HSE06 predicts that a vacancy of La next to interstitial H in hexagonal La2O3 [P-3m1] (in its lowest form at each charge) (remark: the pair may not be bound; not checked against measurements) has a transition level above the valence band top at a hydrostatic volume change of -1.5% (-2/-4) of 4.196 eV, a transition level above the valence band top at a hydrostatic volume change of +1.5% (-2/-4) of 4.075 eV, a transition level above the valence band top at -2% biaxial strain in the (001) plane (-2/-4) of 4.277 eV, a transition level above the valence band top at +2% biaxial strain in the (001) plane (-2/-4) of 3.879 eV, a transition level above the valence band top at -1% strain under uniaxial stress along [100] in the most favourable orientation (-2/-4) of 4.117 eV and a transition level above the valence band top at +1% strain under uniaxial stress along [100] in the most favourable orientation (-2/-4) of 4.107 eV. HSE06 predicts that the F_O–V_O complex in monoclinic hafnium oxide [P2_1/c, No. 14] (most favourable atomic arrangement for each defect charge) (remark: the supercell may bias an open shell's anisotropy; its two charges lie on unlike sites or axes; not checked against measurements) has a transition level above the valence band top at a hydrostatic volume change of -1.5% (+1/0) of 5.032 eV, a transition level above the valence band top at a hydrostatic volume change of +1.5% (+1/0) of 5.010 eV, a transition level above the valence band top at -2% biaxial strain in the (001) plane (+1/0) of 5.125 eV, a transition level above the valence band top at +2% biaxial strain in the (001) plane (+1/0) of 4.943 eV, a transition level above the valence band top at -1% strain under uniaxial stress along [100] (+1/0) of 5.043 eV and a transition level above the valence band top at +1% strain under uniaxial stress along [100] (+1/0) of 4.977 eV. HSE06 gives the V_Ge defect in alpha-quartz germanium dioxide [P3_121, No. 152] (most favourable atomic arrangement for each defect charge) (remark: depends on the cell's size; not checked against measurements) a transition level above the valence band top at a hydrostatic volume change of -1.5% (0/-2) of 3.616 eV, a transition level above the valence band top at a hydrostatic volume change of +1.5% (0/-2) of 3.707 eV, a transition level above the valence band top at -2% biaxial strain in the (001) plane (0/-2) of 3.379 eV, a transition level above the valence band top at +2% biaxial strain in the (001) plane (0/-2) of 3.919 eV, a transition level above the valence band top at -1% strain under uniaxial stress along [100] in the most favourable orientation (0/-2) of 3.588 eV and a transition level above the valence band top at +1% strain under uniaxial stress along [100] in the most favourable orientation (0/-2) of 3.665 eV. HSE06 predicts that the Al_Si–In_Si complex in diamond cubic silicon [Fd-3m, No. 227] (most favourable atomic arrangement for each defect charge) has a transition level above the valence band top at a hydrostatic volume change of -1.5% (0/-1) of 0.637 eV, a transition level above the valence band top at a hydrostatic volume change of +1.5% (0/-1) of 0.650 eV, a transition level above the valence band top at -2% biaxial strain in the (001) plane in the most favourable orientation (0/-1) of 0.578 eV, a transition level above the valence band top at +2% biaxial strain in the (001) plane in the most favourable orientation (0/-1) of 0.510 eV, a transition level above the valence band top at -1% strain under uniaxial stress along [110] in the most favourable orientation (0/-1) of 0.597 eV and a transition level above the valence band top at +1% strain under uniaxial stress along [110] in the most favourable orientation (0/-1) of 0.626 eV. HSE06 predicts that a vacancy of Hf in HfSiO4 [I41/amd] (in its lowest form at each charge) (remark: not checked against measurements) has a transition level above the valence band top at a hydrostatic volume change of -1.5% (0/-2) of 1.808 eV, a transition level above the valence band top at a hydrostatic volume change of +1.5% (0/-2) of 1.726 eV, a transition level above the valence band top at -2% biaxial strain in the (001) plane (0/-2) of 1.853 eV, a transition level above the valence band top at +2% biaxial strain in the (001) plane (0/-2) of 1.695 eV, a transition level above the valence band top at -1% strain under uniaxial stress along [100] in the most favourable orientation (0/-2) of 1.755 eV and a transition level above the valence band top at +1% strain under uniaxial stress along [100] in the most favourable orientation (0/-2) of 1.717 eV. HSE06 predicts that the V_Al defect in α-alumina (most favourable atomic arrangement for each defect charge) (remark: the supercell may bias an open shell's anisotropy; not checked against measurements) has a transition level above the valence band top at a hydrostatic volume change of -1.5% (-1/-2) of 1.640 eV, a transition level above the valence band top at a hydrostatic volume change of +1.5% (-1/-2) of 1.620 eV, a transition level above the valence band top at -2% biaxial strain in the (001) plane (-1/-2) of 1.573 eV, a transition level above the valence band top at +2% biaxial strain in the (001) plane (-1/-2) of 1.504 eV, a transition level above the valence band top at -1% strain under uniaxial stress along [100] in the most favourable orientation (-1/-2) of 1.618 eV and a transition level above the valence band top at +1% strain under uniaxial stress along [100] in the most favourable orientation (-1/-2) of 1.610 eV. HSE06 predicts that the V_Al–V_O complex in rhombohedral lanthanum aluminate [R-3c, No. 167] (most favourable atomic arrangement for each defect charge) (remark: rough, as the host's stress is far from linear; the supercell may bias an open shell's anisotropy; not checked against measurements) has a transition level above the valence band top at a hydrostatic volume change of -1.5% (-1/-2) of 4.299 eV, a transition level above the valence band top at a hydrostatic volume change of +1.5% (-1/-2) of 4.262 eV, a transition level above the valence band top at +2% biaxial strain in the (001) plane (-1/-2) of 4.166 eV, a transition level above the valence band top at -1% strain under uniaxial stress along [100] in the most favourable orientation (-1/-2) of 4.205 eV and a transition level above the valence band top at +1% strain under uniaxial stress along [100] in the most favourable orientation (-1/-2) of 4.225 eV. HSE06 predicts that a vacancy of O next to a vacancy of Zr in ZrSiO4 [I41/amd] (in its lowest form at each charge) (remark: not checked against measurements) has a transition level above the valence band top at a hydrostatic volume change of -1.5% (0/-2) of 1.741 eV, a transition level above the valence band top at a hydrostatic volume change of +1.5% (0/-2) of 1.663 eV, a transition level above the valence band top at -2% biaxial strain in the (001) plane (0/-2) of 1.761 eV, a transition level above the valence band top at +2% biaxial strain in the (001) plane (0/-2) of 1.661 eV, a transition level above the valence band top at -1% strain under uniaxial stress along [100] in the most favourable orientation (0/-2) of 1.750 eV and a transition level above the valence band top at +1% strain under uniaxial stress along [100] in the most favourable orientation (0/-2) of 1.726 eV.